## intermetallic TaSn$_{2}$ [#180]
r2SCAN results
unit-cell edge length a: 5.367 Å
unit-cell parameter c: 7.415 Å
density: 11.27 g cm⁻³
⟨d$_{NN}$⟩: 2.915 Å
minimum distance between any two atoms: 2.915 Å

## intermetallic LaRuZn, (10$\bar{1}$0) slab, slab thickness of about 12 Å, indexed in the ordered cell, La atoms nearest the surface replaced with Y
PBEsol results
work function: 3.1 eV

## barium lanthanum telluride (BaLaTe$_{2}$) [#166], (11$\bar{2}$0) surface plane, film thickness 7.0 Å
r2SCAN results
⟨d$_{NN}$⟩: 3.245 Å
slab thickness between the outermost nuclei: 4.809 Å
minimum distance between any two atoms: 3.150 Å

## NiCu3, (001) film, about 13 Å thick ({10-10} on the underlying hexagonal axes)
HSE06 results
DOS near E$_{F}$ (about ±0.2 eV): 0.272 states/eV per atom

## alpha-gallium(III) fluoride(10$\bar{1}$0) slab, film thickness 4.3 Å
HSE06 results
remark: doubtful: the cells may differ in a second way, such as a distortion that only some of them made, so their differences needn't come from the stated change
⟨d$_{NN}$⟩: 1.824 Å
slab thickness between the outermost nuclei: 4.956 Å
minimum distance between any two atoms: 1.719 Å

## Y2GaSnGe [P21/m], Al substituting for Ga, 1 in 6
LDA results
DOS near E$_{F}$ (about ±0.4 eV): 0.549 states/eV per atom

## LaYAsSb [R3m], neutral La-on-Y antisite, 28-atom cell, from the pure elements
MACE-MPA-0 (machine-learned potential) results
E$_{form}$: 0.0 eV

## CaZnPH [#186]
r2SCAN+rVV10 results
heat of formation: -0.8 eV atom⁻¹

## hafnium titanium tin sulfide (Hf$_{2}$TiSnS$_{8}$) [#12]
r2SCAN+D3(BJ) results
average volume per atom: 22 Å³/atom

## intermetallic NbW$_{2}$Mo [#216], Re$_\text{W}$ (next to 4 Mo and 4 W), 1 out of 16
PBEsol results
DOS near E$_{F}$ (about ±0.4 eV): 0.470 states/eV per atom

## Sn$_{5}$SiGe$_{4}$ [#8]
PBEsol results
DOS near E$_{F}$ (about ±0.4 eV): 0.115 states/eV per atom
alloy formation enthalpy from the Cm parent compounds SnGe and SnSi: 3.412 meV per atom

## InGa$_{3}$P$_{2}$Sb$_{2}$ [#160]
M06-2X results
remark: doubtful
computed max. energy gap near E$_{F}$: 1.590 eV
computed E$_{gap}$ (HOMO-LUMO): 1.590 eV

## Na$_{3}$Sr$_{3}$P$_{2}$Sb [#157]
PBEsol results
computed max. energy gap near E$_{F}$: 0.872 eV
computed E$_{gap}$ (HOMO-LUMO): 0.872 eV

## magnesium manganese sulfide (Mg$_{5}$MnS$_{6}$) [#12], F$_\text{i}^{×}$, pure-element reservoirs, 36-atom supercell
LDA results
remark: doubtful: it includes the strain energy of another functional's geometry
E$_{form}$: -2.0 eV

## HfZrO2Se2 [Pmm2], neutral Hf-on-Zr antisite, 24-atom cell, from the pure elements
PET-OMat-S (machine-learned potential) results
E$_{form}$: -0.1 eV

## tin antimonide (SnSb$_{3}$) [#166], (10$\bar{1}$1) surface plane, film thickness 12.3 Å
r2SCAN+SOC results
remark: doubtful
DOS near E$_{F}$ (about ±0.2 eV): 0.339 states/eV per atom

## Bi$_{2}$STeI$_{2}$, nanosheet
r2SCAN+D4 results
remark: doubtful
ionization potential (IP): 6.4 eV

## Pb$_{3}$SnS$_{2}$Se$_{2}$ [#25], V$_\text{Pb}^{×}$ (site 2 of 3), periodic cell with 32 atoms
HSE06 results
computed max. energy gap near E$_{F}$: 0.439 eV
computed E$_{gap}$ (HOMO-LUMO): 0.000 eV

## RuB (ruthenium monoboride) [#194], (10$\bar{1}$0) surface plane, film thickness 7.4 Å
HSE12s results
remark: doubtful: it includes the strain energy of another functional's geometry
surface energy: 2.5 J/m^2

## intermetallic CrMnFeGa [#216], V$_\text{Cr}^{×}$, periodic cell with 32 atoms
PBEsol results
remark: doubtful
DOS near E$_{F}$ (about ±0.4 eV): 1.028 states/eV per atom
DOS spin polarization near E$_{F}$: -43.92 %
total spin moment m$_{s}$ of the cell: 5.961 Bohr magnetons
highest spin moment of any atom: 1.808 Bohr magnetons

## intermetallic Ag$_{2}$Cu$_{7}$(11$\bar{2}$0) slab [#162], film thickness 6.8 Å
PET-OMat-S (machine-learned potential) results
surface energy: 1.3 J/m^2

## magnesium zinc vanadium oxide (MgZn$_{2}$V$_{2}$O$_{8}$) [#12]
r2SCAN results
computed bandgap: 3.2 eV

## In$_{8}$N$_{3}$As$_{5}$ [#119], Si$_\text{As}$ (site 1 of 2), 1 out of 10
r2SCAN+SOC results
remark: doubtful: it includes the strain energy of another functional's geometry
substitution energy E$_{sub}$: 1.6 eV

## Ti2Ni3Si4 [Cmce], (110) surface, 4.7 Å film
PBEsol results
surface energy: 2.1 J/m^2

## rock-salt SnSe [Fm-3m], Hf substituting for Sn, 3.7% Hf
TPSSh results
remark: doubtful
total spin moment m$_{s}$ of the cell: 0.000 Bohr magnetons

## MgV2O4 [I41/amd], Ca substituting for Mg, 1 in 4
BEEF-vdW results
remark: not the ground state
DOS near E$_{F}$ (about ±0.4 eV): 0.564 states/eV per atom
DOS spin polarization near E$_{F}$: 94.13 %
total spin moment m$_{s}$ of the cell: 16 Bohr magnetons
highest spin moment of any atom: 1.867 Bohr magnetons

## PbC$_{2}$N$_{2}$S$_{2}$ [#15], V$_\text{N}^{×}$, pure-element reservoirs, 28-atom supercell
revTPSS results
remark: doubtful: it includes the strain energy of another functional's geometry
E$_{form}$: 2.7 eV

## LaMn3Ge2 [P63/mmc], (10-10) surface, 10.5 Å film
PBEsol results
remark: doubtful
DOS near E$_{F}$ (about ±0.2 eV): 0.853 states/eV per atom
DOS spin polarization near E$_{F}$: 10.62 %
highest spin moment of any atom: 3.621 Bohr magnetons

## intermetallic Hf$_{5}$RuRh$_{4}$ [#123]
PET-MAD-S 1.6 (machine-learned potential) results
average volume per atom: 17 Å³/atom

## molybdenum nickel silicide (MoNi$_{2}$Si$_{3}$) [#160], (11$\bar{2}$0) surface plane, film thickness 7.5 Å
r2SCAN results
work function: 4.7 eV

## intermetallic TiAu$_{2}$Sn [#123], V$_\text{Ti}^{×}$, pure-element reservoirs, 32-atom supercell
r2SCAN+D3(BJ)+SOC results
E$_{form}$: 1.3 eV

## intermetallic Sr$_{2}$Ag$_{4}$GaSn$_{3}$ [#21], La$_\text{Sr}$, 1 out of 6
PBEsol results
DOS near E$_{F}$ (about ±0.4 eV): 0.442 states/eV per atom